Calculations on triclinic SrBi$_{2}$HfSO$_{5}$ (P1) with MACE-MPA-0 (machine-learned potential) (remark: doubtful: the cell and its end members may not have kept one structure) yield a mixing energy relative to SrBi$_{2}$HfO$_{6}$ and SrBi$_{2}$HfS$_{6}$ in the R3 structure of -21.12 meV/atom.